## amorphous Si3N4 film surface with NH2 and NH site densities of 4.3 and 4.3 nm⁻², respectively, MoCl5 adsorbed on a full inhibitor layer of pinacolborane (bound by HBpin + H* → BC6H12O2* + H2; 1.7 per nm²), 1.16 nm² cell, gas at 10 Pa
transition-state theory on HSE06-D3(BJ)//r2SCAN+rVV10 results
remark: not checked against measurements; its electronic state is in doubt; one patch of a glass that a learned potential made; the slab has a lower form; with estimated vibrations
log10 of the fractional coverage of physisorbed or chemisorbed intact molecules in equilibrium with the gas at 400 °C, not counting reactions: -7.7